formula & symmetry & method & result \\
\hline
Ba$_{3}$Te$_{2}$F$_{2}$ & C2/m, #12 & r2SCAN+rVV10 & electron mass parallel to the b-axis 0.28 mₑ; electron effective mass at 10° from the c axis 0.56 mₑ; effective electron mass at 10° to the a* axis 0.95 mₑ \\
C$_{6}$H$_{3}$ONCl$_{4}$ & P$\bar{1}$, #2 & r2SCAN+rVV10 & m$_{e}$* (17° from c*) 2.1 mₑ; m$_{e}$* (17° from [100]) 3.2 mₑ \\
C$_{16}$H$_{14}$NPS$_{2}$ & Pc, #7 & r2SCAN+rVV10 & electron effective mass at 14° from [101] 9.0 mₑ; electron mass parallel to the b-axis 18 mₑ; electron effective mass at 10° from [10$\bar{1}$] 23 mₑ \\
Cs$_{4}$KCuSb$_{2}$ & R$\bar{3}$m, #166 & r2SCAN+rVV10 & in-plane electron effective mass m*$_{ab}$ 0.26 mₑ; m$_{e}$*[001] 0.23 mₑ \\
NHS$_{7}$ & Pnma, #62 & r2SCAN+rVV10 & m$_{e}$*[001] 1.0 mₑ; effective electron mass in the a direction 2.4 mₑ; electron mass parallel to the b-axis 3.2 mₑ \\
CsDySnBr$_{6}$ & P312, #149 & r2SCAN+rVV10 & in-plane electron effective mass m*$_{ab}$ 1.3 mₑ; m$_{e}$*[001] 2.1 mₑ \\
ZnAlON & Pca2$_{1}$, #29 & DFT (r2SCAN) & electron mass parallel to the b-axis 0.30 mₑ; effective electron mass in the a direction 0.32 mₑ; m$_{e}$*[001] 0.33 mₑ \\
Sr$_{5}$Ca$_{3}$Mn$_{7}$TiO$_{24}$ & Cm, #8 & r2SCAN+U & m$_{e}$*[001] 0.36 mₑ; effective electron mass in the a direction 0.57 mₑ; electron mass parallel to the b-axis 0.59 mₑ \\